Computed values

Formula  Symmetry  Theory  Calculated minimum direct band gap [eV]
Pb2CdSeTe2  No. 164  PBEsol  0.604